crystal & symmetry & system & functional & remark & result \\
\hline
α-quartz SiO$_2$ & - & As$_{\mathrm{Si}}$–C$_{\mathrm{O}}$ center, net spin 0 μB at charge +1 and 1 μB at charge 0 & DD-r²SCAN & it has rearranged away from the named sites; the same atoms are lower as another defect; such values missed their lab check & vertical luminescence energy for conduction-band electron capture, initial defect charge +1 4.55 eV; vertical optical transition energy for electron ionization at q = 0 7.62 eV; vertical PL energy, valence band hole captured by the defect at q = 0 2.96 eV; E$_{abs}$ for hole photoemission to the valence band from q = +1 (vertical) 6.03 eV \\
4H-SiC & P63mc & Al on Si's site next to a vacancy of Si, on the hexagonal site of Si and the quasi-cubic site of Si, net spin 3 μB at charge -2 and 2 μB at charge -3 & hybrid DFT (HSE06) & the spin is unsure; the pair isn't bound at some charges; such energies were too low in their lab check & vertical luminescence energy for conduction-band electron capture, initial defect charge -2 0.07 eV; vertical optical transition energy for electron ionization at q = -3 0.77 eV; vertical PL energy, valence band hole captured by the defect at q = -3 2.37 eV; E$_{abs}$ for hole photoemission to the valence band from q = -2 (vertical) 3.07 eV \\
wurtzite GaN & P63mc & Ge on Ga's site next to Li on Ga's site, net spin 1 μB at charge 0 and 0 μB at charge -1 & HISS & such values missed their lab check & vertical luminescence energy for conduction-band electron capture, initial defect charge 0 1.90 eV; vertical optical transition energy for electron ionization at q = -1 3.67 eV; vertical PL energy, valence band hole captured by the defect at q = -1 0.39 eV; E$_{abs}$ for hole photoemission to the valence band from q = 0 (vertical) 2.16 eV \\
MgO & Fm-3m & C on O's site, net spin 1 μB at charge +3 and 2 μB at charge +2, in a metastable form at charge +3 & DD-r²SCAN & it has rearranged away from the named sites; one charge is never the lowest (negative U); such values missed their lab check & vertical luminescence energy for conduction-band electron capture, initial defect charge +3 3.80 eV; vertical optical transition energy for electron ionization at q = +2 8.43 eV; vertical PL energy, valence band hole captured by the defect at q = +2 0.20 eV; E$_{abs}$ for hole photoemission to the valence band from q = +3 (vertical) 4.82 eV \\